compound & space group & case & theory & remark & result \\
\hline
SrPt2Zn3 & P6/mmm & - & SevenNet-l3i5 (machine-learned potential) & - & minimum optical phonon frequency ω_min at the Γ point (imaginary modes negative) 78.65 1/cm \\
Cs2Ac2Se3S & Pm & - & PET-OMat-S (machine-learned potential) & - & VRH shear modulus G 16.47 GPa; Young's modulus E in the Hill approximation 41.49 GPa; ω_max(Γ) of the simulation cell 187.7 1/cm; E_mix (ref. CsAcS2 and CsAcSe2, both R-3m) 2.903 meV/atom; Voigt-Reuss-Hill Poisson ratio ν_VRH 0.259; longitudinal sound velocity v_l (polycrystalline) 3.080 km s⁻¹ \\
Sc-Ti-Pt compound Sc2TiPt3 & Immm & - & hybrid DFT (HSE06) & - & calculated E_g 0.0 eV \\
La-Hf-Zn-In compound LaHf2Zn3In6 & C2/m & - & SOGGA & doubtful & E_mix (ref. HfZnIn2 and LaZnIn2, both P4/mmm) 8.556 meV/atom \\
Sc4SbTe4 & C2/m & - & r2SCAN+D3(BJ)-ATM & - & cell volume per atom 27 Å^3/atom \\
rubidium niobium oxide (Rb4NbO4) & C2/m & - & DFT (r2SCAN) & - & crystal density 3.964 g/cm3; average nearest-neighbor distance ⟨d_NN⟩ 2.342 Å; unit-cell edge length a 10.02 Å; b-axis lattice constant 6.623 Å; cell parameter along the c axis 6.639 Å; lattice angle β of the conventional cell 108.5 deg \\
Ru-Co-Ga compound RuCoGa2 & P4/mmm & - & WC & - & D(E) averaged from about 0.2 eV below to about 0.2 eV above E_F 0.548 states/eV per atom; average v_F 4.069 10⁵ m/s \\
Ta-Nb-W-Ti compound TaNb2W2Ti & Cmmm & - & DFT-PBEsol & without LO-TO splitting & highest-frequency Γ mode without LO–TO splitting 207 1/cm \\
hafnium zirconium carbide (HfZr2C2) & C2/m & - & r2SCAN+SOC & - & D(E) averaged from about 0.4 eV below to about 0.4 eV above E_F 0.412 states/eV per atom \\
silver arsenide (Ag3As11) & Cm & +1% biaxial strain in the (001) plane & DFT (r2SCAN) & - & calculated lowest direct bandgap 0.893 eV \\
Ca2TlIO6 & R3 & - & SevenNet-0 (machine-learned potential) & without LO-TO splitting & highest-frequency Γ mode without LO–TO splitting 624 1/cm \\
MgTaPt6 & Cmmm & - & EAM (force field) & - & cell volume per atom 16 Å^3/atom \\
Ti-Nb-Ir compound TiNb2Ir9 & P-3m1 & - & PET-OMAD-S (machine-learned potential) & - & cell volume per atom 14 Å^3/atom \\
CV2 & P-3m1 & +1.2% uniaxial strain along [11-20] & DFT (r2SCAN) & - & mean transverse normal strain -0.711 % \\
Sn2O3 (ditin trioxide) & P2_1/c & - & DFT-PBEsol & - & minimum optical phonon frequency ω_min at the Γ point (imaginary modes negative) 62.42 1/cm; mean electronic dielectric constant ε_∞ 6.668; long-wavelength refractive index n_∞ averaged over polarisation directions 2.582 \\
Cs3RbN6Cl2 & P4 & - & SCAN+rVV10 & - & electron band mass 0.75 m_0 \\
InGa3Te3S & P3m1 & - & PBEsol+D3(BJ) & - & direction-averaged hole mass m_h (harmonic mean) 0.187 m_0 \\
Al4As3Sb & R3m & - & DFT (r2SCAN) & - & crystal density 3.858 g/cm3; average nearest-neighbor distance ⟨d_NN⟩ 2.481 Å; unit-cell edge length a 4.102 Å; cell parameter along the c axis 40.27 Å; Al-site bond length averaged over the 4 nearest neighbours 2.515 Å \\
BaIBr (barium bromide iodide) & F-43m & - & vdW-DF & - & cell volume per atom 44 Å^3/atom \\
Sn4SiGe3 & R3m & - & DFT-PBEsol & - & minimum optical phonon frequency ω_min at the Γ point (imaginary modes negative) 30.12 1/cm \\
Ru-Ni-Cu compound RuNi2Cu & P-6m2 & +0.5% biaxial strain in the (11-20) plane & r2SCAN+rVV10 & - & cell volume per atom 12 Å^3/atom \\
TiRu7 & Fm-3m & - & PBEsol+DMFT & - & calculated E_g 0.0 eV \\
Zr3O2S & P6_3/mmc & - & MACE-MPA-0 (machine-learned potential) & - & elastic modulus C44 71.09 GPa; Voigt-Reuss-Hill Poisson ratio ν_VRH 0.365; longitudinal sound velocity v_l (polycrystalline) 6.674 km s⁻¹; transverse elastic wave velocity in the polycrystal 3.076 km s⁻¹; Θ_D (elastic) 421.2 K \\
lead bismuth niobium oxide (Pb2BiNbO6) & P4/mmm & - & DFT (r2SCAN) & - & formation energy -1.6 eV per atom \\
Ti-Ag compound TiAg2 & P4/nmm & - & DFT-PBEsol & - & unit-cell edge length a 2.835 Å; cell parameter along the c axis 12.41 Å; crystal density 8.776 g/cm3; average nearest-neighbor distance ⟨d_NN⟩ 2.812 Å \\
La-Y-Cu-Ga compound LaYCu2Ga2 & P-3m1 & - & DFT-PBEsol & - & D(E) averaged from about 0.2 eV below to about 0.2 eV above E_F 0.862 states/eV per atom; VRH shear modulus G 34.84 GPa; Young's modulus E in the Hill approximation 91.52 GPa; elastic modulus C11 152.2 GPa; elastic modulus C12 61.65 GPa; elastic modulus C13 57.36 GPa \\
Ru-Ga-Al compound Ru2GaAl & P4/mmm & - & vdW-DF-cx & without LO-TO splitting & highest-frequency Γ mode without LO–TO splitting 327 1/cm \\
BeZnPb2P2As2 & P1 & - & DFT (r2SCAN) & doubtful: the gap is so narrow that the bands may be crossed or inverted & calculated E_g 0.1 eV \\
La-Ir-Ni compound LaIrNi & Imma & - & DFT (r2SCAN) & - & electron-phonon coupling constant λ 0.415; electronic mean free path ℓ at 300 K 3.887 nm \\
strontium lanthanum tantalum oxide (Sr2LaTaO6) & R-3 & - & DFT (r2SCAN) & - & calculated E_g 4.2 eV \\
KLaBaF6 & P3 & - & DFT (LDA) & - & electron band mass 1.69 m_0 \\
potassium gallium hydride (K2GaH5) & P4/mmm & - & N12 & - & B_0 22 GPa \\